According to r²SCAN+rVV10, Fm-3m TiN(100) on Fm-3m GeTe(100) has a smallest cross-interface atomic separation of 2.93 Å and a dipole potential step across the interface of -1.12 eV.
At the r²SCAN+rVV10 level, ZrSi2(010) on a Nb5Si3(100) substrate shows a work per unit area to separate the interface into two free surfaces of 4.13 J m-2, a smallest cross-interface atomic separation of 2.57 Å and a ΔΦ (ZrSi2 relative to Nb5Si3) of 0.490 eV.
According to r²SCAN+rVV10 with HSE06 band edges, I-42d AgInSe2(110) on Fm-3m PbSe(110) has an E_v(AgInSe2) - E_v(PbSe) of -0.651 eV and an E_c(AgInSe2) - E_c(PbSe) of -0.0796 eV.
At the r²SCAN+rVV10 level, Fd-3m LaNi2(111) on Im-3m W(111) shows a work per unit area to separate the interface into two free surfaces of 3.39 J m-2, a smallest cross-interface atomic separation of 2.57 Å and a ΔΦ (LaNi2 relative to W) of -1.53 eV.
At the r²SCAN level, an amorphous SiO2–HfO2 dielectric stack incorporating an interlayer of zirconium oxide (remark: a learned potential made the glass) shows a shift in threshold voltage of -0.075 V, a thickness increase of 2.63 Å and a per-cation energy referenced to the corresponding crystalline oxide of 0.368 eV.
According to r²SCAN+rVV10 with HSE06 band edges, ZrSiO4(110)/ThOSe(001) has an E_v(ZrSiO4) - E_v(ThOSe) of -3.18 eV and an E_c(ZrSiO4) - E_c(ThOSe) of 2.00 eV.
According to r²SCAN+rVV10, Fm-3m TiN(100) on Fd-3m Si(110), fit 2 has a smallest cross-interface atomic separation of 2.66 Å and a dipole potential step across the interface of -2.37 eV.
At the r²SCAN+rVV10 level, PtCoO2(01-12) on a CuScO2(10-10) substrate (remark: this method failed a lab check: work of separation) shows a work per unit area to separate the interface into two free surfaces of 1.27 J m-2.
At the r²SCAN+rVV10 level, CaF2(111) (fluorite structure) with a Sn(100) overlayer (remark: this method failed a lab check: a work of adhesion's change between two substrates) shows a reversible work per unit area to separate the interface into two free surfaces of 0.280 J m-2, a W_ad (capped at 2γ_metal) of 0.283 J m-2 and a Young's contact angle of 122 deg.
According to r²SCAN+rVV10, the 2D heterostructure SrFI/BiITe has an adhesion energy of 9.45 meV Å⁻², a d_interlayer of 3.82 Å and an interlayer dipole step of -0.0615 eV.
According to r²SCAN+rVV10 with HSE06 band edges, a film of Pd(110) on Si2N2O(110), coincidence cell 3 (remark: this method failed a lab check: a barrier's change between two metals on one substrate) has an E_c − E_F at the interface of 4.52 eV and an E_F − E_v at the interface of 2.14 eV.
At the r²SCAN+rVV10 with HSE06 band edges level, Pr2O2Te(103)/rhombohedral BaTiO3(11-20) (remark: 4f levels left out) shows an E_v(Pr2O2Te) - E_v(BaTiO3) of 2.44 eV and an E_c(Pr2O2Te) - E_c(BaTiO3) of 1.02 eV.
At the r²SCAN+rVV10 level, FeNi3(111) on a Ni3B(010) substrate shows a work per unit area to separate the interface into two free surfaces of 4.87 J m-2, a smallest cross-interface atomic separation of 2.34 Å and a ΔΦ (FeNi3 relative to Ni3B) of 0.157 eV.
At the r²SCAN+rVV10 with HSE06 band edges level, Pnma GdAlO3(110) on R3m InSe(0001) (remark: 4f levels left out) shows an E_v(GdAlO3) - E_v(InSe) of -1.85 eV and an E_c(GdAlO3) - E_c(InSe) of 3.86 eV.
According to r²SCAN+rVV10, BaNiO3(11-20) on a Sr4As2O(001) substrate has a work per unit area to separate the interface into two free surfaces of 1.31 J m-2, a smallest cross-interface atomic separation of 1.89 Å and a dipole potential step across the interface of 0.920 eV.
According to r²SCAN with hybrid band edges, amorphous Al0.9Ga0.1O1.5 on GaN (remark: a learned potential made the glass; this method failed a lab check: barrier for electrons) has an E_c(Al0.9Ga0.1O1.5) - E_c(GaN) of 2.34 eV.